Within r2SCAN, Na3 O7 Si2 Tm1 (P63, No. 173) is found to have a formation energy per atom of -2.9 eV/atom.
Within r²SCAN+U, Cr3 Li3 O8 Si1 (R-3m, No. 166) is found to have an electron DOS effective mass of 4.2 m_0, an effective density of states in the conduction band at 300 K of 2.2e+20 cm⁻³, an energy of the next same-spin conduction band above the lowest conduction band of 0.10 eV, an effective mass (holes) of 4.9 m_0, an effective hole mass for density of states calculations of 5.5 m_0 and a valence band effective density of states Nv at 300 K of 3.3e+20 cm⁻³.